| formula | symmetry | theory | remark | electron band mass [m_0] |
|---|---|---|---|---|
| NaLa2TaS3O3 | Pc, no. 7 | r2SCAN+D3(BJ)-ATM | doubtful | 2.44 |